compound & case & method & remark & highest occupied level of the slab (before the step, relative to vacuum) [eV] & lowest unoccupied level of the slab (before the step, relative to vacuum) [eV] \\
\hline
α-quartz SiO2(0001) with 9.7 F per nm² & etch step (*O)2SiF2 + CF4(g) → (*O)SiF3 + *OCF3 (CF4 breaking the Si-O back bond), 1.44 nm² cell & r2SCAN+rVV10 & one edge is a state of the slab's back & -9.36 & -2.79 \\
F-Si(100) surface (2×1, 1 F on each dimer atom) & etch step F2(g) → F (on a further Si) + F (on a further Si and its neighbour Si), with the surface's Si-Si parted (the first reaction of F2 near the C-Si dimer bond of (*Si)2(*SiF)CF; C in place of the reacting Si atom), 1.18 nm² slab model & r2SCAN+rVV10 & its k-points omit Γ, so the gap may be too wide & -6.78 & -5.40 \\